* Sr2Zn4Ge3Bi [P-4m2]: r²SCAN elastic constant C11 82.4 GPa, elastic constant C12 56.9 GPa, elastic constant C13 36.7 GPa, elastic constant C33 108 GPa, elastic constant C44 29.8 GPa, elastic constant C66 27.1 GPa
* Ca3Cu9Ga2 [Immm]: r²SCAN L* 82, a* 4, CIE 1976 b* coordinate 5, C* value in CIELAB color space 6
* cubic AlIrFeNb [F-43m]: r²SCAN imaginary part of the interband dielectric function at 0.5 eV 54, imaginary part of the interband dielectric function at 0.75 eV 30, imaginary part of the interband dielectric function at 1 eV 25, imaginary part of the interband dielectric function at 1.25 eV 26, imaginary part of the interband dielectric function at 1.5 eV 22, imaginary part of the interband dielectric function at 2 eV 22
* monoclinic Zn2RbP3O10 [C2/c]: r2SCAN + spin-orbit coupling Eg (r2SCAN+SOC) 5.02 eV
* Cu2HgSiTe2S2 [C2]: r²SCAN hole effective mass at 23° from the normal to the ab plane 0.18 m0, hole effective mass along the b axis 0.55 m0, hole mass along an axis tilted 3° from [10−1] 2.5 m0
* Mg2Co3Si [P63/mmc]: r²SCAN L* 80, a* 1, CIE 1976 b* coordinate 5, C* value in CIELAB color space 5
* Li2U3V2O15 [I41/amd]: r2SCAN shifted to the HSE06 gap + spin-orbit coupling photon energy at which the direct absorption coefficient reaches 1 μm⁻¹ 3.97 eV, calculated onset energy in excess of the band gap Eg 0.10 eV, photon energy at which the direct absorption coefficient reaches 10 μm⁻¹ 4.53 eV, direct absorption coefficient at 589 nm 0.00 per μm, photovoltaic efficiency limit of a 0.5 μm film from direct optical transitions 0.0 %
* monoclinic ZnAg3Mg [C2/c]: r²SCAN abs(CQ) for Zn 2.36 MHz, highest pure quadrupole resonance frequency of zinc 0.689 MHz
* KAg2CuCl6 [P1]: r2SCAN+U+rVV10 Cl 3p orbital occupancy per atom 5.6, Cl 3p-band center vs. EF (occupied states) -2.74 eV
* C4H14F5N2Sc [Ibam]: r2SCAN+rVV10 shear modulus 14.2 GPa, modulus of elasticity 37.4 GPa, lateral contraction ratio ν 0.32, crystallographic density Dx 1.81 g/cm³, incompressibility K 30.3 GPa, elastic anisotropy (universal index) 1.6
* La2Rh2Si [C2/c]: r²SCAN bare Drude plasma energy 2.52 eV, minimum unscreened plasma energy over polarizations 2.21 eV, lowest plasmon energy 12.13 eV, absorptance averaged over the solar spectrum in the opaque limit 45 %, visible light transmittance of a 10 nm film 23 %, spectral width of the hyperbolic regime 0.00 eV
* hexagonal Hg3Ca [P6_3/mmc]: r²SCAN calculated VBM–CBM gap 0.00 eV; vs experiment: band gap 0 eV (hP8 (Ni3Sn type), a metal, no gap)
* orthorhombic Ag2SeBr5 [Cmcm]: r2SCAN+rVV10 Ag 4d orbital occupancy per atom 9.9, Ag 4d-band center vs. EF (occupied states) -3.13 eV, Se 4p orbital occupancy per atom 3.5, Br 4p orbital occupancy per atom 5.3, Br 4p-band center vs. EF (occupied states) -3.22 eV
* Ca2ScRh7P3 [I-4m2]: r²SCAN absorption cross section per particle volume (C_abs/V) for a small sphere immersed in water, 400 to 700 nm 18 μm²/μm³, absorption cross section per particle volume (C_abs/V) for a small sphere immersed in water, 700 to 1350 nm 4.9 μm²/μm³
* K3Mn2Cl2F5 [I4/mmm]: r2SCAN+U ab-plane effective electron mass 0.52 m0, electron m* (∥ c) 0.49 m0
* tetragonal Al2CrV5 [I4/mmm]: r²SCAN Re εr at 633 nm wavelength 3.2, imaginary relative permittivity (2nk) at 633 nm 40